DFT results

crystal	case	functional	remark	E_ads = E(surface + reactant) − E(surface) − E(reactant) [eV]	energy of reaction (infinitely separated reactants to product) [eV]
a-SiO2 with 4.1 F atoms/nm²	etch step (*O)2SiF2 + CH3F(g) → (*O)SiF3 + *OCH3 (CH3F breaking the Si-O back bond; once the site has reacted with 1 HF), reacting Si: initial d(Si-F) = 1.56, 1.57 Å, d(Si-O) = 1.60, 1.60 Å, 1.60 Å bond broken, 1.45 nm² supercell	HSE06-D3(BJ)//r²SCAN+rVV10	not checked against measurements; one patch of a glass that a learned potential made; one site of one small amorphous model; the surface is metastable, as it has a lower form	-0.27	-0.39